Calculated properties

| crystal | symmetry | case | theory | result |
|---|---|---|---|---|
| Mo3Ge4Si2 | C2/m | neutral Ge vacancy (next to 3 Ge, 5 Mo and 2 Si), 27-atom cell | HISS | DOS within ~0.4 eV of E$_{F}$ 0.321 states/eV per atom |
| Y$_{2}$AuCuSi$_{2}$ | P-6m2, hexagonal | Ni incorporated on the Cu sublattice (NiCu), 1 in 4 | HSE06 | ΔE$_{sub}$ -0.45 eV |